{"formula": "the reaction CO* → C* + O* on Si-terminated Mo3Si(110) precovered with 3.0 CO per nm²", "case": "1.35 nm² cell", "xc": "RPBE//rev-vdW-DF2", "remark": "not checked against measurements", "reaction energy (each species adsorbed separately) [eV]": 0.79}
{"formula": "otherwise H-covered diamond(001)-2×1", "case": "reaction NH2* → NH* + H* (decomposition of an adsorbed fragment; the group's H moves to a surface C atom that is bonded to its site) at the two atoms of one dimer (C-NH2 and bare C), 1.01 nm² cell", "xc": "ωB97M-V//r²SCAN+rVV10 with a CCSD(T) cluster correction", "remark": "not checked against measurements", "reaction energy [eV]": -0.31}